[r²SCAN molecular dynamics] adsorbate-free Pt(111), one impact of a neutral 6.8 eV Xe atom, incidence angle 30° from the surface normal, impact parameters 0.68 and 1.95 Å to two top-layer Pt atoms, slab at 0 K (remark: one trajectory, not a mean): greatest depth of the Xe (below the host's highest atom, negative above it) = -1.82 Å, closest approach of the projectile to any Pt atom = 2.08 Å, greatest recoil energy of any of the slab's Pt atoms = 2.94 eV